compound  method  remark  Allen-Feldman thermal conductivity at 300 K [W/(m K)]  thermal diffusivity at 300 K [mm²/s]
amorphous Si78Zr22 oxynitride with 76% N  r²SCAN+rVV10  a learned potential made the glass; this method failed its lab check; its conductivities tend to be low  1.05  0.492
a-TaTiSiOx (Ta:Ti:Si = 78:17:5)  r²SCAN+rVV10  a learned potential made the glass; this method failed its lab check; its conductivities tend to be low  0.698  0.316
a-Si–S (42 at.% Si and 58 at.% S)  r²SCAN+rVV10  a learned potential made the glass; this method failed its lab check; its conductivities tend to be low  0.273  0.227
amorphous Si77Sr14Mg9 oxide  r²SCAN+rVV10  a learned potential made the glass; this method failed its lab check; its conductivities tend to be low  0.817  0.455
a-La-Lu-O-N (cation ratio La:Lu = 50:50, N/(N+O) = 0.13)  r²SCAN+rVV10  a learned potential made the glass; this method failed its lab check; its conductivities tend to be low  0.708  0.331
a-La0.38Ti0.33Zr0.29Ox  r²SCAN+rVV10  a learned potential made the glass; this method failed its lab check; its conductivities tend to be low  0.841  0.360
a-Ge–Se (43 at.% Ge and 57 at.% Se)  r²SCAN+rVV10  a learned potential made the glass; this method failed its lab check; its conductivities tend to be low  0.184  0.129
a-HfTaOx (Hf:Ta = 87:13)  r²SCAN+rVV10  a learned potential made the glass; this method failed its lab check; its conductivities tend to be low  0.826  0.328
a-Ge–Sb–Se (31 at.% Ge, 7 at.% Sb and 62 at.% Se)  r²SCAN+rVV10  a learned potential made the glass; this method failed its lab check; its conductivities tend to be low  0.150  0.115
a-Zn0.36Sn0.31In0.2W0.13Ox  r²SCAN+rVV10  a learned potential made the glass; this method failed its lab check; its conductivities tend to be low  0.723  0.289
amorphous indium tungsten oxide (In0.83W0.17O1.755)  r²SCAN+rVV10  a learned potential made the glass; this method failed its lab check; its conductivities tend to be low  0.714  0.294
a-In0.68Sn0.26W0.06Ox  r²SCAN+rVV10  a learned potential made the glass; this method failed its lab check; its conductivities tend to be low  0.763  0.311
a-Hf-O-N (N/(N+O) = 0.35)  r²SCAN+rVV10  a learned potential made the glass; this method failed its lab check; its conductivities tend to be low  0.827  0.331
a-Hf0.58Sr0.29Al0.07Zr0.06Ox  r²SCAN+rVV10  a learned potential made the glass; this method failed its lab check; its conductivities tend to be low  0.697  0.305
a-Si–Te–Se (17 at.% Si, 70 at.% Te and 13 at.% Se)  r²SCAN+rVV10  a learned potential made the glass; this method failed its lab check; its conductivities tend to be low  0.118  0.107
a-Y0.29Hf0.28Al0.25La0.18Ox  r²SCAN+rVV10  a learned potential made the glass; this method failed its lab check; its conductivities tend to be low  0.792  0.341